First-principles data

We ran DFT-r2SCAN on TaMn₂AlC₂ [P6₃/mmc] and found that its bulk modulus is 184 GPa. When BaLaTiNbO₆ [P4̄3m] is calculated with DFT-r2SCAN, the bulk modulus is 181 GPa. When Ni₆Ga₃GeAs₂ [Pmn2₁] is calculated with DFT-r2SCAN, the bulk modulus is 145 GPa. When Ca₄N₂ClF [R3̄m] is calculated with DFT-r2SCAN, the bulk modulus is 69 GPa. We ran r2SCAN+rVV10 on Sb₄S₃ [R3̄m] and found that its bulk modulus is 36 GPa. We ran DFT-r2SCAN on ZrMnSi [P-62m] and found that its bulk modulus is 128 GPa. When TaMo2N3 [Pmn21] (no spin) is calculated with DFT-r2SCAN, the bulk modulus is 348 GPa. When LiFe₂Pd₃Al₆ [P3̄m1] is calculated with DFT (LDA), the bulk modulus is 165 GPa. We ran DFT-r2SCAN on Zr₆Ta₂WTc₇C₈ [Pmm2] and found that its bulk modulus is 268 GPa. When Rb4NaGeO3(NH)(NH2) [P-1] is calculated with DFT-r2SCAN, the bulk modulus is 22 GPa. We ran DFT-r2SCAN on Re₂Tc₅Os₂Ge [Amm2] and found that its bulk modulus is 336 GPa. When NaCdBi [P4/nmm] is calculated with r2SCAN+rVV10, the bulk modulus is 28 GPa. We ran DFT-r2SCAN on W₂Fe₆C [Pmmm] and found that its bulk modulus is 210 GPa. We ran DFT-r2SCAN on HfTaCo₂ [Fm3̄m] and found that its bulk modulus is 184 GPa. We ran DFT-r2SCAN on Rh₂RuO₆ [P4₂/mnm] and found that its bulk modulus is 266 GPa. We ran r2SCAN+rVV10 on Re₃HSe₄ [Cmcm] and found that its bulk modulus is 54 GPa. We ran DFT-r2SCAN on cubic BaF₂ [Fm3̄m] and found that its bulk modulus is 61 GPa. When it is measured, the bulk modulus is 56.9 GPa (fluorite, single crystal, from stiffness constants). We ran DFT-r2SCAN on Th₄Zr₃MoSb₄ [C2/m] and found that its bulk modulus is 104 GPa. We ran r2SCAN+U on NiMnO₃ [R3c] and found that its bulk modulus is 213 GPa. When Fe2Se3 [Pmmn] is calculated with DFT-r2SCAN, the bulk modulus is 15 GPa. We ran DFT-r2SCAN on TiNb₃C₄ [Cmmm] and found that its bulk modulus is 300 GPa. When Gd₃In₅O₁₂ [R3̄] is calculated with DFT-r2SCAN, the bulk modulus is 153 GPa. When Mn₂V₃O₈ [P6₃] is calculated with r2SCAN+U, the bulk modulus is 141 GPa. We ran DFT-r2SCAN on WTc₄ [I4/m] and found that its bulk modulus is 315 GPa.